First-principles data

compound, symmetry, case, method, binding energy of one added H atom [eV], volume that one added H atom takes up [Å³]
cubic MnNi7, Fm-3m, H(i) defect, r²SCAN, -0.10, 2.1